| compound | space group | case | functional | activation energy for migration [eV] |
|---|---|---|---|---|
| weberite-type TaY3O7 | C2221 | Y vacancy diffusion, ion charge: 3, path: the easiest | HSE06 on a learned potential's paths | 2.38 |